Calculated properties

niobium oxydibromide (NbOBr2) (space group C2) by r2SCAN+rVV10 shifted to the HSE06 gap => index of refraction for 589 nm light polarized perpendicular to the bc-plane 2.32, refractive index along the b axis at 589 nm 2.48, refractive index for 589 nm light polarised parallel to the c-axis 2.97
Ra3CdSi2O8 (space group P-3m1) by r2SCAN shifted to the HSE06 gap => ordinary index n_o at 589 nm (E ⊥ c) 1.83, refractive index for 589 nm light polarised parallel to the c-axis 1.86
CdI (space group P-3m1) by r2SCAN+rVV10 shifted to the HSE06 gap => ordinary index n_o at 589 nm (E ⊥ c) 2.44, refractive index for 589 nm light polarised parallel to the c-axis 2.75
BiGa2CrO6 (space group C2/c) by r2SCAN+U shifted to the HSE06 gap => index of refraction at 589 nm along a principal axis tilted 9° from a 2.08, refractive index along the b axis at 589 nm 2.16, refractive index at 589 nm for light polarized nearly perpendicular to the ab plane 2.20
C10H12INO6S (space group P1) by r2SCAN+rVV10 shifted to the HSE06 gap => index of refraction at 589 nm along a principal axis tilted 6° from a 1.74, refractive index at 589 nm for light polarized at 30° to b 1.83, index of refraction at 589 nm for light polarized 43° from the c-axis 1.90
TiSb3(PO4)6 (space group R3) by r2SCAN+U shifted to the HSE06 gap => ordinary index n_o at 589 nm (E ⊥ c) 1.73, refractive index for 589 nm light polarised parallel to the c-axis 1.79
manganese monosulfide (MnS) (space group Amm2) by r2SCAN shifted to the HSE06 gap => index of refraction for a-polarized light (589 nm) 2.69, refractive index along the b axis at 589 nm 2.63, refractive index for 589 nm light polarised parallel to the c-axis 2.55 [experiment: MnS (Fm-3m): refractive index 2.7 (at 589 nm, 6-coordinate polymorph), refractive index 2.7 (at 589 nm, 298 K)]
Rb2NpCl2F4 (space group C2/m) by r2SCAN+rVV10 shifted to the HSE06 gap => refractive index along the b axis at 589 nm 1.51, refractive index for 589 nm light polarised parallel to the c-axis 1.51, index of refraction for 589 nm light polarized perpendicular to the bc-plane 1.57
C6H15N3O10P2 (space group P21) by r2SCAN+rVV10 shifted to the HSE06 gap => index of refraction at 589 nm for light polarized 6° from the c-axis 1.51, refractive index along the b axis at 589 nm 1.65, RI at 589 nm (almost normal to the bc plane) 1.67
Ca2ZnRhO6 (space group C2/m) by r2SCAN shifted to the HSE06 gap => refractive index at 589 nm for light polarized at 24° to b 2.17, index of refraction at 589 nm along a principal axis tilted 45° from a 2.56, index of refraction at 589 nm for light polarized 14° from the c-axis 2.76
BaRuCl6 (space group C2/c) by r2SCAN+rVV10 shifted to the HSE06 gap => index of refraction at 589 nm for light polarized 16° from the c-axis 2.15, refractive index along the b axis at 589 nm 2.18, index of refraction at 589 nm along a principal axis tilted 20° from a 2.34
PbAt2 (space group R-3m) by r2SCAN+rVV10 shifted to the HSE06 gap => ordinary index n_o at 589 nm (E ⊥ c) 3.06, refractive index for 589 nm light polarised parallel to the c-axis 3.11
Sr(OH)Cl·4H2O (space group P-1) by r2SCAN+rVV10 shifted to the HSE06 gap => refractive index at 589 nm for light polarized at 24° to b 1.56, refractive index n for 589 nm light polarised normal to (001) 1.57, index of refraction at 589 nm along a principal axis tilted 23° from a 1.58
C5H9LiO2 (space group P21/c) by r2SCAN+rVV10 shifted to the HSE06 gap => index of refraction at 589 nm along a principal axis tilted 43° from a 1.51, index of refraction at 589 nm for light polarized 36° from the c-axis 1.55, refractive index along the b axis at 589 nm 1.58
K2UMoO6 (space group I4/mmm) by r2SCAN+U shifted to the HSE06 gap => ordinary index n_o at 589 nm (E ⊥ c) 1.23, refractive index for 589 nm light polarised parallel to the c-axis 2.84
AuAsF6 (space group C2/c) by r2SCAN shifted to the HSE06 gap => refractive index along the b axis at 589 nm 1.56, index of refraction for a-polarized light (589 nm) 1.57, refractive index n for 589 nm light polarised normal to (001) 1.58